DFT results

| Formula | Symmetry | Method | Result |
|---|---|---|---|
| CsRbSbF5 | Cmcm | r²SCAN | quadrupole coupling size (Rb) 4.84 MHz; highest NQR line (Rb) 2.46 MHz; field gradient Vzz (Sb) -31.5 ×10²¹ V/m²; field gradient's asymmetry (Sb) 0.06; quadrupole coupling size (Sb) 413 MHz; highest NQR line (Sb) 124 MHz |
| BaNbRuAs2 | I-4m2 | r²SCAN | quadrupole coupling size (Nb) 61.4 MHz; highest NQR line (Nb) 10.2 MHz; field gradient Vzz (Ru) 8.30 ×10²¹ V/m²; field gradient's asymmetry (Ru) 0.00; quadrupole coupling size (Ru) 92.4 MHz; highest NQR line (Ru) 27.7 MHz |
| InPt₂Mg₃La₃ | P6̄2m, hexagonal | r²SCAN | quadrupole coupling size (Mg) 0.969 MHz; highest NQR line (Mg) 0.286 MHz; field gradient Vzz (In) -5.16 ×10²¹ V/m²; field gradient's asymmetry (In) 0.00; quadrupole coupling size (In) 96.3 MHz; highest NQR line (In) 16.1 MHz |
| BiAg₂LaO₂S₂ | P4mm, tetragonal | r²SCAN | quadrupole coupling size (O) 3.48 MHz; highest NQR line (O) 0.948 MHz |
| IrCuAsO₆ | C2/c, monoclinic | r²SCAN+U | quadrupole coupling size (As) 23.4 MHz; highest NQR line (As) 11.8 MHz |
| HfScSr₂O₆ | C2/m, monoclinic | r²SCAN | quadrupole coupling size (Sc) 3.83 MHz; highest NQR line (Sc) 0.820 MHz; field gradient Vzz (Hf) -4.15 ×10²¹ V/m²; field gradient's asymmetry (Hf) 0.29; quadrupole coupling size (Hf) 338 MHz; highest NQR line (Hf) 71.7 MHz |
| RaTiB₂O₆ | R3̄m, rhombohedral | r²SCAN | quadrupole coupling size (O) 3.74 MHz; highest NQR line (O) 1.00 MHz |
| MgVPt2 | P4/mmm | r²SCAN | quadrupole coupling size (V) 4.43 MHz; highest NQR line (V) 0.947 MHz |
| ilmenite TiNiO₃ | - | r²SCAN+U | quadrupole coupling size (Ti) 18.4 MHz; highest NQR line (Ti) 3.95 MHz; field gradient Vzz (O) -3.14 ×10²¹ V/m²; field gradient's asymmetry (O) 0.64; quadrupole coupling size (O) 1.94 MHz; highest NQR line (O) 0.546 MHz |
| SrInAs | P3m1 | r²SCAN+rVV10 | quadrupole coupling size (In) 223 MHz; highest NQR line (In) 37.2 MHz; field gradient Vzz (As) -2.73 ×10²¹ V/m²; field gradient's asymmetry (As) 0.00; quadrupole coupling size (As) 20.6 MHz; highest NQR line (As) 10.3 MHz |
| ZrKCsCl₆ | P3̄1c, trigonal | r²SCAN+rVV10 | quadrupole coupling size (K) 1.52 MHz; highest NQR line (K) 0.759 MHz; field gradient Vzz (Zr) -0.20 ×10²¹ V/m²; field gradient's asymmetry (Zr) 0.00; quadrupole coupling size (Zr) 0.855 MHz; highest NQR line (Zr) 0.257 MHz |
| BiPd₄As | C2/c, monoclinic | r²SCAN | quadrupole coupling size (As) 74.4 MHz; highest NQR line (As) 37.6 MHz |